At the r2SCAN level, an O atom (bonded to 1 In and 3 Zn; 3.30 Å from the defect) at interstitial H (charge -1; as a hydroxyl; nearest metals Ga at 2.4 Å, Zn at 2.6 Å, In at 2.8 Å, Ga at 3.1 Å and Zn at 3.3 Å) in InGaZnO₄ in the amorphous phase (remark: not checked against measurements; a learned potential made the glass; metals trap two of the electrons, and in HSE06 such forms are almost never as stable as charge +1; includes a lasting rearrangement of the glass; without the cell's charged background, about 0.2 eV higher per unit of positive charge; with the core hole its sign may differ) shows an O 1s binding energy shift without final-state effects, relative to the O average in the defect-free film of -0.04 eV and an initial-state O 1s core-level binding energy shift relative to the same atom in the defect-free structure of 0.03 eV.